First-principles data

Crystal; Symmetry; Case; Functional; Remark; Result
rock-salt MgO with 1 B in place of Mg and 1 Li in place of Mg in a 16 f.u. cell; -; Cm symmetry, lowest in energy of the configurations tested, zero-stress cell, axes a_pc ≤ b_pc ≤ c_pc, single domain at constant strain and 0 K; r2SCAN+rVV10 with PBEsol's Born charges and ε∞; "this method missed its lab check; r2SCAN+rVV10 misses the rise in permittivity seen in real (Be,Mg)O films"; "min. principal dielectric constant (static) 9.16; median eigenvalue of the static permittivity tensor ε_s 9.58; largest principal zero-frequency dielectric constant 10.1"
all-amorphous Al2O3-on-InGaZn4O7 stack; -; "Ga atom (bonded to 4 O at 1.83 to 1.90 Å; 3.0 Å from the defect's centre; 3.5 Å into the amorphous InGaZn4O7 from the interface) at an O vacancy (charge +2; 1.0 Å into the amorphous InGaZn4O7 from the interface) in a stack"; PBEsol ΔSCF on HSE06 geometries; "atoms' shifts narrowly missed their lab check; one small model of the interface; includes a wider rearrangement of the stack"; "Ga 2p CLS vs. the same atom with the defect absent -0.04 eV; initial-state Ga 2p binding energy shift relative to the same atom in the defect-free structure 0.04 eV; core-hole screening contribution to the Ga 2p shift with respect to the same atom in the absence of the defect -0.08 eV"
Mg1 O1; Fm-3m; point defect Cr_Mg, charge +1, spin 3/2, about Oh symmetry, nucleus: Cr with 6 O at 2.02 Å, part of the defect and with the most spin; HSE06; "transition-metal guests' couplings missed their lab check; the orbital term is left out, and may be large"; "⁵³Cr isotropic HFCC a_iso 29.9 MHz; anisotropic hyperfine constant b of ⁵³Cr (A∥ = a + 2b) 0.00 MHz"
gaseous CrCp(CO)2(NO); -; name: dicarbonyl(cyclopentadienyl)(nitrosyl)chromium; G0W0@ωB97X-D3(BJ)//ωB97X-D3(BJ); not checked against measurements; binding energy of occupied level 19 counted down from the HOMO, degenerate levels counted once 35.5 eV
SrF2(111); -; reaction SrI2* → Sr vacancy + SrI2(g) at a top Sr atom (originally bonded to 7 F), 1.29 nm² cell; rev-vdW-DF2//r2SCAN+rVV10; "not checked against measurements; a state may be metastable"; energy to desorb the etch product 5.76 eV
all-amorphous HfO2-on-Al2O3 stack; -; "O atom (bonded to 2 Al at 1.75 to 1.76 Å and 1 Hf at 2.11 Å; 2.4 Å from the defect's centre; 0.9 Å into the amorphous Al2O3 from the interface) at interstitial H (charge -1; 0.2 Å into the amorphous HfO2 from the interface) in a stack"; HSE06 ΔSCF; "atoms' shifts narrowly missed their lab check; one small model of the interface; includes a wider rearrangement of the stack"; O 1s chemical shift from the average binding energy in the bulk-like region of the amorphous Al2O3 in the absence of the defect 0.14 eV
fully H-covered Si(110) (one terminal H per top Si); -; "surface Si atom (bonded to 3 Si, and to O of the adsorbate; 2.0 Å below the adsorbate-free surface's top heavy atom) beside reacted H2O2 (split into 2 × OH (on Si)), areal coverage of 0.80 per square nanometer"; r2SCAN on r2SCAN+rVV10 geometries; other products may be lower; "Si Bader charge (ground state) 0.92 e; Bader charge on Si in the core-hole state, including the charge of the hole -0.36 e"
CH2C(CH2)N on the Ni-precovered (2.6 atoms nm⁻²), Ni/Si-terminated NiSi(111) surface; -; 1.16 nm² surface supercell; r2SCAN+rVV10//rev-vdW-DF2; "the same calculation in rev-vdW-DF2 missed its lab check on clean surfaces; the surface itself rearranges"; weakening of adsorption relative to the clean surface (positive if weaker) 0.95 eV
reaction Ru(C6H6)(chd)* → Ru(C6H6)* + chd* on Al-terminated RuAl(100) precovered with 1.9 CH3CH(CH2)CH3 per nm²; -; 1.61 nm² cell, chd: 1,3-cyclohexadiene; harmonic transition-state theory on rev-vdW-DF2; "this method missed its lab check on clean surfaces' barriers; no saddle, and the path may rise further; may be too fast, as any rise to the separated fragments isn't counted"; "log₁₀ of the forward rate constant k_f (s⁻¹) at 200 °C -19.1; log₁₀ of the forward rate constant k_f (s⁻¹) at 300 °C -13.6; log₁₀ of the forward rate constant k_f (s⁻¹) at 400 °C -9.7; base-10 logarithm of the reaction probability per incident gas molecule at 300 °C, if not blocked by the layer -24.9"
Ge; Fd-3m; interstitial carbon atom at a pure-edge Lomer dislocation, Burgers vector 1/2⟨110⟩, line along ⟨110⟩, glide plane (001), core structure: 5/7 ring, one defect per 16.1 Å of line; r2SCAN; "this method missed its lab check in Si; may be much too strong, as the cell's other dislocations add to the shear; the clean dislocation would itself be charged; the crystal between the cell's cores is strongly sheared"; E_bind to the dislocation, positive when bound, E_F at 12% of E_g from the valence band maximum, q_core = 0 and q_bulk = +1 1.60 eV
Mo(NH)(PF3)* → Mo(PF3)* + NH* on the Mo/N-terminated β-Mo2N(001) surface; -; -; RPBE//rev-vdW-DF2; this method puts whole depositions too far uphill; Δ_rE for separately adsorbed species 0.24 eV
3C-SiC; F-43m; point defect Sn_C, defect conc. 1E20/cm3, q = +2, 2 unpaired e⁻, excl. free-carrier scattering; r2SCAN + T-matrix and Boltzmann transport; "this method missed its lab check on dopants that give free carriers; the defect's scattering is probably a little low; leaves out scattering by the defect's spin or reorientation; may not be converged in the phonon mesh; rough, as its electronic state depends on the k-points"; "lattice thermal conductivity (LTC) at T = 200 K 189 W/(m K); lattice thermal conductivity (LTC) at T = 400 K 127 W/(m K); lattice thermal conductivity (LTC) at T = 600 K 97.6 W/(m K)"
amorphous SiO2 with 4.1 OH/nm²; -; "band of the twist of CH2 bonded to C and N (the lower in wavenumber of 2 such; one mode per cell) at the reacting site after the step O-H* + SiMe3(NEt2) → O-SiMe2(NEt2)* + CH4, 1.5 nm² supercell"; r2SCAN+rVV10; "one small patch, and a learned potential made the glass; the product may have lower forms"; share of the assigned vibration in the band 77 %
PtSe2 monolayer on a polar single-layer CuBiP2Se6 substrate; -; √3×√3/1×1 supercell, twist angle 30°, polar layer strained to match, its polarization pointing away from PtSe2, which is on its Cu-free side; HSE06 on r2SCAN+rVV10 geometries; not checked against measurements; "valence band maximum relative to the vacuum above (at 0.47 of the way from Γ to M in the supercell's folded zone) -6.084 eV; proportion of the valence-band-edge state localised in layer 1 from the bottom 47 %; proportion of the valence-band-edge state localised in layer 2 from the bottom 53 %; conduction band minimum relative to the vacuum above (at 0.71 of the way from Γ to K in the supercell's folded zone) -4.195 eV; wavefunction weight on layer 1 from the bottom at the conduction band edge E_c 9 %; wavefunction weight on layer 2 from the bottom at the conduction band edge E_c 91 %"
amorphous multicomponent oxide with In, Ga and Zn cations in a mole ratio of 5:1:6; -; "O atom (of a hydroxyl; neighbours Zn at 1.98 Å (which has 4 O), Zn at 2.15 Å (4 O), In at 2.16 Å (5 O); H at 0.979 Å; 0.98 Å from the defect) at interstitial H (charge -1; as a hydroxyl; nearest metals Zn at 2.3 Å, Zn at 2.4 Å, Zn at 2.5 Å, In at 2.9 Å and Zn at 2.9 Å)"; r2SCAN ΔSCF; "a learned potential made the glass; it may ionize in a larger cell; metals trap two of the electrons, and in HSE06 such forms are almost never as stable as charge +1; includes a lasting rearrangement of the glass; without the cell's charged background, about 0.2 eV higher per unit of positive charge"; O 1s XPS binding energy shift vs. the mean over O atoms in the defect-free film 1.20 eV
gaseous W(CO)4(NCMe)⁻; -; doublet, anion of: (acetonitrile)tetracarbonyltungsten; ωB97X-D3(BJ); -; widest C–W–N angle 153 °